Calculated properties

compound	space group	case	theory	remark	result
In3AlN3As	Pm, No. 6	neutral antisite indium on the arsenic sublattice, supercell size: 32 atoms, reference: pure elements	MACE-MPA-0 (machine-learned potential)	doubtful: it relaxed to a cell whose proportions differ from the given one's by over 8%	formation energy 0.75 eV
CsCuZnSe2	Cmme, No. 67	neutral interstitial copper, supercell size: 30 atoms, reference: pure elements	LDA	doubtful: it includes the strain energy of another functional's geometry	formation energy 1.41 eV
KMg2Cd2As3(11-20)	R-3m, No. 166	6.6 Å thick	HSE06	-	calculated smallest direct gap 1.304 eV
Zr3O	P6322, No. 182	palladium dopant on a zirconium site, substituted fraction x = 1/18	r2SCAN	-	density of states within about 0.4 eV of the Fermi level 0.631 states/eV per atom